DFT-PBEsol gives intermetallic FeCo3Ni3 (P63/m, #176) (biaxially strained by -3.6% in the (0001) plane, cell otherwise fixed) a density of electronic states g(E) within roughly 0.4 eV on either side of the Fermi level of 0.806 states/eV per atom, a spin polarization P close to the Fermi level of -39.00 %, a largest local spin magnetic moment μ_spin of 2.500 Bohr magnetons, a ΔE vs. the undeformed cell of 55.69 meV atom⁻¹ and an average in-plane stress (σxx + σyy)/2 (tensile > 0) of -25.94 GPa.
rev-vdW-DF2 gives the hafnium niobium tin sulfide HfNbSnS6 (P-31c, #163) a density of electronic states g(E) within roughly 0.4 eV on either side of the Fermi level of 0.251 states/eV per atom and a total energy with respect to the P312-ordered phase of 1.344 meV atom⁻¹.
HSE06+D3(BJ) gives Pt3 Se7 Te1 Zr1 (P3m1, #156) a density of electronic states g(E) within roughly 0.4 eV on either side of the Fermi level of 0.122 states/eV per atom.
DFT (LDA) gives the titanium cobalt silicide TiCoSi (Pnma, #62) a density of electronic states g(E) within roughly 0.4 eV on either side of the Fermi level of 0.766 states/eV per atom.